Simulation summary

Crystal & Symmetry & Case & Method & Remark & Result \\
\hline
SiGe & F-43m & recoiling Si atom, bonded to 4 Ge, 144-atom cell at 0 K, kicked about 3° off [110], 38° from pointing at a bonded neighbour, on a line that passes 0.2 Å from the Si atom 3.9 Å ahead, one trajectory after a recoil of 20.6 eV & r2SCAN molecular dynamics & - & number of vacant Ge sites left 0.00; number of vacant Si sites left 1; number of atoms left out of place (interstitial, shifted or on another element's site) 4; number of atoms that took a like atom's site 0.00; final distance of the struck atom from its site 7.2 Å \\
ferroelectric orthorhombic hafnium oxide & - & O vacancy (VO), charge +1, spin 1/2, on the O site with 3 Hf at a mean 2.10 Å, about C1 symmetry, nucleus: Hf with 6 O at 2.10 to 2.20 Å, with the most spin & DD-PBE0 on HSE06 geometries & hardly checked against measurements for such a metal; the electron may be partly the host's own; the orbital term is left out, and may be large; the isotropic part lacks core polarization & isotropic ¹⁷⁷Hf hyperfine coupling a 195 MHz; axial ¹⁷⁷Hf hyperfine coupling b (A∥ = a + 2b) 13.7 MHz \\
MgO & Fm-3m & K on Mg's site, charge -1 & HSE06 & - & distance from K to O (the 6 nearest O) 2.29 Å; stretching force constant between K and O (the 6 nearest O) 6.6 eV/Å² \\
Ni$_{2}$LiSi & Fm-3m, no. 225 & (111) top surface, current along [10-1], single crystal with fully diffuse surfaces & r2SCAN + a Boltzmann size-effect model & not checked against measurements; its bulk resistivity comes from a calculation that missed its lab check & square-wire resistivity at 295 K (5 nm wide) 20.8 μΩ cm; square-wire resistivity at 295 K (10 nm wide) 13.7 μΩ cm; square-wire resistivity at 295 K (20 nm wide) 9.97 μΩ cm \\
polar orthorhombic Hf$_{0.5}$Zr$_{0.5}$O$_{2}$ with Ti substituting for 6.25% of the cations & - & (111) film at -2% biaxial strain, one quasi-random Hf15Zr15Ti2O64 cell, lowest unconstrained path found for polarization reversal in 32 formula units & HSE06 on r2SCAN+rVV10 geometries & not checked against measurements & switching barrier 26.8 meV per formula unit \\
EtOH adsorbed on bare monoclinic WO3(001) & - & coverage 0.92 per nm², intact & r2SCAN+rVV10 & - & net Bader charge on the adsorbate 0.08 e; vacuum level shift on adsorption -0.74 eV \\
uncovered (0001) face of ruthenium & - & C atom (bonded to H and 2 C, and to Ru of the surface; one of 3 alike) of intact adsorbed benzene, coverage 0.99 per nm² & PBEsol ΔSCF on r2SCAN+rVV10 geometries & not checked against measurements & core-level C 1s binding-energy shift (relative to C bonded to H and 2 C in gaseous C6H6, after adding the adsorbate-free surface's work function) -0.92 eV \\
individual Cl adatom on a bare (100)-oriented cubic TaN substrate with structural distortion & - & - & rev-vdW-DF2 & a soft, vacancy-free slab, unlike the real crystal & distance to the nearest Ta atom (at its lowest site) 2.40 Å; height above the clean surface's outermost atom (at its lowest site) 2.05 Å; Bader charge (at its lowest site) -0.64 e; magnitude of its Hirshfeld spin moment (at its lowest site) 0.00 μB \\
TiN(111), with a full layer of O in the places of the next N, and H on one O in three & - & reaction O-H* + MoO2Cl2 → O-MoO2Cl* + HCl, 0.93 nm² cell & optB88-vdW//r2SCAN+rVV10 & not checked against measurements & reaction energy (from the separated reactants to the adsorbed products) -0.87 eV; reaction energy (from the separated reactants to the separated products) -0.36 eV; desorption energy of the gaseous product 0.51 eV \\
methylated amorphous SiO$_{2}$ with 2.8 Si-CH$_{3}$/nm² and 1.4 OH/nm² (model of SiOCH) & - & 1-octanethiol adsorbed, 2.90 nm² cell & HSE06-D3(BJ)//r2SCAN+rVV10 & not checked against measurements; one patch of a glass that a learned potential made; the slab may have a lower form & molecular adsorption energy (negative if bound) -1.01 eV \\
a-In-Zn-O (cation ratio In:Zn = 2:1) & - & O vacancy holding one H (charge 0; as H on metal; the missing O was bonded to 4 In; nearest metals In at 2.0 Å, In at 2.2 Å, In at 2.2 Å, In at 2.7 Å and Zn at 3.6 Å) & HSE06 on r2SCAN geometries & not checked against measurements; a learned potential made the glass; it may ionize in a larger cell; this form is never the stable one in HSE06 & standard deviation of the whole ESR pattern from In, Ga and H hyperfine splittings 265.5 mT; standard deviation of the whole ESR pattern from In, Ga and H hyperfine splittings (without the nucleus that adds most) 132.9 mT; participation ratio of the spin (as a share of a cell of about 170 atoms) 0.056 \\
SiF adlayer on the Si-terminated CoSi$_{2}$(111) surface & - & 1.12 nm² cell & rev-vdW-DF2 & at best metastable in rev-vdW-DF2; lies above a mixture of thinner and denser layers in rev-vdW-DF2 & work function (12.6 per nm²) 6.46 eV; mean Bader charge per adsorbate (12.6 per nm²) 0.09 e \\
Br in place of one Ir atom 3.8 Å below the Ir(100) surface & - & - & r2SCAN+rVV10 on rescaled rev-vdW-DF2 geometries & the same calculation in rev-vdW-DF2 missed its lab check on pure metals; the real surface reconstructs, unlike this one & substitution energy (Br taken from gaseous HBr minus ½ H2, Ir returned to solid Ir) 5.24 eV \\
MoH* → Mo* + H* on Si-terminated Mo$_{3}$Si(110) & - & - & harmonic transition-state theory on RPBE//rev-vdW-DF2 & - & log10 of the forward rate constant in s⁻¹ (200 °C) 8.5; log10 of the forward rate constant in s⁻¹ (300 °C) 9.4; log10 of the forward rate constant in s⁻¹ (400 °C) 10.0; log10 of the backward rate constant in s⁻¹ (300 °C, per site at unit coverages) 12.4 \\
two-atom system of uncharged Mg and Ni in free space & - & lowest electronic state found, classical scattering by the repulsive part of the potential, by centre-of-mass energy & scalar-relativistic r2SCAN & not checked against measurements & momentum-transfer cross section (at 100 eV) 2.76 Å²; momentum-transfer cross section (at 300 eV) 1.64 Å²; momentum-transfer cross section (at 1000 eV) 0.780 Å²; momentum-transfer cross section (at 3000 eV) 0.358 Å² \\
manganese-doped tetragonal Hf$_{0.5}$Zr$_{0.5}$O$_{2}$ (space group P42/nmc) with Mn on 3.12% of its cation sites and compensating vacancies on 1.56% of its O sites & - & stress-free, one quasi-random Zr16Hf15MnO63 cell & HSE06 & not checked against measurements & mean optical permittivity 4.57 \\